cubic K3OI [Pm-3m] by r2SCAN → r2SCAN gap without SOC 1.66 eV
orthorhombic CaLaCuSe3 [Pnma] by r2SCAN → r2SCAN gap without SOC 1.20 eV
BaVSbO6 [P-31c] by r2SCAN → r2SCAN gap without SOC 1.99 eV
triclinic C11H16N2O6Zn [P1] by r2SCAN → r2SCAN gap without SOC 4.10 eV
monoclinic Tl2GeSe2S [C2/m] by r2SCAN → r2SCAN gap without SOC 1.43 eV
monoclinic BaHfBr6 [C2/m] by r2SCAN → r2SCAN gap without SOC 3.23 eV
monoclinic Rb6AgCl5 [C2/m] by r2SCAN → r2SCAN gap without SOC 3.06 eV
orthorhombic BaO2 [Cmce] by r2SCAN → r2SCAN gap without SOC 3.15 eV
triclinic C11H11N3O7 [P-1] by r2SCAN → r2SCAN gap without SOC 2.68 eV
KBa2TcO6 [P21/c] by r2SCAN → r2SCAN gap without SOC 1.68 eV
monoclinic C2H5N5 [P21/c] by r2SCAN → r2SCAN gap without SOC 4.23 eV
orthorhombic NaPbCl3 [Cmcm] by r2SCAN → r2SCAN gap without SOC 3.79 eV